DFT results

formula; space group; theory; remark; result
tetragonal ordered Li0.5K0.5AlS2; No. 82; DFT-PBEsol; -; computed smallest valence-to-conduction band gap at the same k-point 3.486 eV
orthorhombic Mg3Y6Cu2Ni; No. 65; AM05; doubtful: it includes the strain energy of another functional's geometry; enthalpy of mixing ΔH_mix from the P4/mmm end members MgY2Cu and MgY2Ni -4.204 meV atom⁻¹
tetragonal LuScV2O8; No. 119; mBJ; -; computed bandgap energy 3.83 eV
cubic Na2PdH6; No. 225; r2SCAN+D3(BJ); -; formation energy from the elements -0.26 eV atom⁻¹